HfO2(001) (monoclinic, clean surface), surface Hf atom (bonded to 4 O, and to O of the adsorbate; 0.9 Å below the adsorbate-free surface's top heavy atom) beside reacted Si(OEt)4 (split into C6H15O3Si (on Hf and O) and C2H5O (on Hf)), surface coverage 0.95 nm⁻²
functional: r²SCAN ΔSCF on r²SCAN+rVV10 geometries
remark: its lab check passed, but had no case like this; the surface is metastable, as it has a lower form; other products may be lower; less sure for a transition metal in a compound
Hf 4f7/2 core-level shift with respect to the substrate line: 0.21 eV
Hf 4f7/2 core-level shift excluding final-state screening, relative to the same line of the substrate: 0.03 eV
ΔBE_final(Hf 4f7/2) vs. substrate peak: 0.18 eV